DFT results

At the DFT-r2SCAN level, trigonal Ga<sub>3</sub>In<sub>3</sub>N<sub>4</sub>As<sub>2</sub> (space group P3m1) shows a density of states within about 0.4 eV of the Fermi level of 0.120 states/eV per atom.

According to PET-OMat-S (machine-learned potential), a Li<sub>W</sub> center in orthorhombic WP<sub>2</sub> (1 in 12) has a substitution energy of 1.0 eV.

According to DFT (LDA), the (110) facet of tetragonal Co<sub>2</sub>Pt<sub>2</sub>NiAl intermetallic (space group P4mm) (7.6 Å film) (remark: doubtful) has a spin polarisation near the Fermi level of -49.35 %.

According to DFT-PBEsol, tetragonal Ta<sub>3</sub>WMo<sub>2</sub> intermetallic (space group P4/mmm) has a bulk modulus of 251 GPa.

At the DFT-HSE06 level, a neutral Va<sub>W</sub> center in cubic WMn<sub>2</sub> intermetallic (space group Fd-3m) (24-atom cell) shows a density of states within about 0.4 eV of the Fermi level of 0.783 states/eV per atom.

At the DFT (LDA) level, monoclinic AgAl<sub>4</sub> intermetallic (space group C2/m) shows a density of states within about 0.4 eV of the Fermi level of 0.363 states/eV per atom.

According to DFT-HSE06, a Ga<sub>Hg</sub> center in orthorhombic mercury zinc telluride (HgZn<sub>3</sub>Te<sub>4</sub>) (space group Pmn2<sub>1</sub>) (1 in 4) (remark: doubtful) has a substitution energy of 0.8 eV.

According to HSEsol, the (010) facet of monoclinic Zn<sub>2</sub>Hg<sub>3</sub>Se<sub>2</sub>Te<sub>3</sub> (space group Cm) (4.3 Å film) has a computed band gap of 2.4 eV.

At the DFT-r2SCAN level, triclinic HgAg<sub>2</sub>GeTe<sub>3</sub>S (space group P1) shows a mean distance from S to its 4 nearest neighbours of 2.520 Å.

At the DFT-r2SCAN level, a neutral Co-on-Ge antisite in SrCo2GeN (space group Cmcm) (30-atom cell) (remark: doubtful: the cells may be in different spin or electronic states, so their differences needn't come from the stated change) shows a density of states within about 0.4 eV of the Fermi level of 0.451 states/eV per atom, a spin polarisation near the Fermi level of 7.57 %, a net spin moment of the cell of 3.135 μB and a largest spin moment on one atom of 2.129 μB.

According to DFT-r2SCAN, the (100) surface of MgSc2Pt2 (space group P4/mbm) (11.2 Å film) has a surface energy of 1.6 J/m2.

According to DFT-HSE06, the (010) facet of monoclinic HgCu<sub>2</sub>SiS<sub>3</sub>Se (space group Cm) (3.9 Å film) has an electron affinity of 4.1 eV.

According to DFT (LDA), a neutral Va<sub>Te</sub> center (site 2 of 2) in a sheet of Mo<sub>5</sub>Se<sub>8</sub>Te<sub>2</sub> (30-atom cell) (remark: doubtful) has an ionization energy of 5.2 eV.

According to DFT-HSE06, a neutral Ru<sub>Mg</sub> center (site 2 of 3) in tetragonal Mg<sub>3</sub>Ru intermetallic (space group I4/mmm) (32-atom cell, Ru-rich) (remark: doubtful: it includes the strain energy of another functional's geometry) has a defect formation energy of 0.9 eV.

According to DFT-PBEsol, tetragonal Ca<sub>2</sub>Mg<sub>3</sub>Y intermetallic (space group P4/mmm) has a lowest optical phonon at the zone centre (negative if imaginary) of 90.22 cm⁻¹.

At the DFT-r2SCAN level, hexagonal calcium selenide (CaSe) (space group P6<sub>3</sub>/mmc) shows a volume of 27 Å³/atom.

At the DFT-PBEsol level, the (100) facet of tetragonal thallium zinc fluoride (Tl<sub>2</sub>ZnF<sub>4</sub>) (space group I4/mmm) (10.3 Å film) shows an electron affinity of 3.0 eV.

At the DFT (LDA) level, a Ga<sub>In</sub> center (site 7 of 8) in monoclinic In<sub>8</sub>Te<sub>3</sub>Se<sub>3</sub>S<sub>2</sub> (space group Pm) (1 in 16) (remark: doubtful: it includes the strain energy of another functional's geometry) shows a substitution energy of 0.1 eV.

According to DFT (LDA), the (110) facet of cubic barium gold phosphide (Ba<sub>2</sub>AuP) (space group Fm-3m) (13.8 Å film) has a computed band gap of 0.3 eV.

According to optB88-vdW, hexagonal zirconium oxide (Zr<sub>3</sub>O) (space group P6<sub>3</sub>22) has a density of states within about 0.4 eV of the Fermi level of 0.723 states/eV per atom.

According to DFT-PBEsol, a Pb<sub>Mo</sub> center in Cr3Si-type AlMo<sub>3</sub> (1 in 24) has a density of states within about 0.4 eV of the Fermi level of 0.535 states/eV per atom.

According to DFT-PBEsol, Re substituting for Pt in L12 TiPt3 (space group Pm-3m) (1 in 24) has a density of states within about 0.4 eV of the Fermi level of 0.500 states/eV per atom.

At the LAK level, an As<sub>Si</sub> center (site 4 of 7) in orthorhombic tin silicide (SnSi<sub>7</sub>) (space group Pmm2) (1 in 28) (remark: doubtful: it includes the strain energy of another functional's geometry) shows a substitution energy of 0.7 eV.

According to MACE-MPA-0 (machine-learned potential), tetragonal Nb<sub>5</sub>Mo<sub>4</sub>Cu intermetallic (space group P4/mmm) has an elastic constant C44 of 38.66 GPa, a Poisson's ratio (Hill average) of 0.365, a longitudinal speed of sound in a polycrystal of 5.820 km/s, a transverse speed of sound in a polycrystal of 2.680 km/s and an elastic Debye temperature of 352.4 K.